Simulation summary

When LaK2RbCl6 (R3, #146) is calculated with r2SCAN+rVV10, the energy separation between the two highest valence bands is 0.00 eV.
We ran r2SCAN+rVV10 on In5CuTe8 (P-42m, #111) and found that its barycentre of the filled part of the Te 5s band referenced to the valence band edge E_v is -11.17 eV, its 5p-projected electron count per Te site in the occupied bands is 4.3 and its barycentre of the filled part of the Te 5p band referenced to the valence band edge E_v is -2.66 eV.
We ran DFT-r2SCAN on Ir4RhCo (Cmc2_1, #36) and found that its formation energy from the elements is 0.0 eV/atom.
We ran DFT-r2SCAN on Co3MnTi2 (Cmmm, #65) and found that its net magnetization is 0.90 T and its spin polarization P at the Fermi energy is 61 %.
When Pd8Mn2Ti (C2/m, #12) is calculated with DFT-r2SCAN, the Ti 3d projected DOS at the Fermi level (states/eV per Ti atom) is 1.10, the Mn 3d projected DOS at the Fermi level (states/eV per Mn atom) is 0.21 and the Pd 4d projected DOS at the Fermi level (states/eV per Pd atom) is 0.23.
We ran DFT-r2SCAN on Al5Zn4 (I4/mmm, #139) and found that its spectral reflectance R(λ) at 450 nm is 87 %, its spectral reflectance R(λ) at 550 nm is 82 %, its spectral reflectance R(λ) at 633 nm is 72 % and its spectral reflectance R(λ) at 650 nm is 71 %.
When MgTiPt2Sb2 (I-42d) is calculated with DFT-r2SCAN, the energy separation between the two highest valence bands is 0.09 eV.
When ZrHfSi2 (P2_1/m, #11) is calculated with DFT-r2SCAN, the 400–700 nm absorption cross section per volume of a sphere in water in the small-particle limit is 14 μm²/μm³ and the 700–1350 nm absorption cross section per volume of a sphere in water in the small-particle limit is 4.9 μm²/μm³.
When Ru3Hf3Ge2Si (P-62m, #189) is calculated with DFT-r2SCAN, the L* is 76, the colour parameter a* is 0.00, the b* is 2 and the C* (CIELAB color) is 2.
We ran DFT-r2SCAN on MoTaN (P4/nmm, #129) and found that its wavelength at the reflectance minimum is 420 nm and its reflectance R(λ_dip) is 44 %.
When CuIr3La2Ge4 (P-4m2, #115) is calculated with DFT-HSE06, the calculated E_g is 0.0 eV.
When Ag2YGdSe4 (Cmm2, #35) is calculated with DFT-r2SCAN, the VB1–VB2 splitting in the spin channel of the VBM is 0.38 eV.